| Formula | Space group | Theory | Unit cell dimension a [Å] | Calculated density [g/cm³] | Average nearest-neighbour interatomic distance [Å] | Average nearest-neighbor distance around V (CN = 14) [Å] |
|---|---|---|---|---|---|---|
| FeIrV6 | Pm-3, cubic | r2SCAN | 4.691 | 8.909 | 2.379 | 2.726 |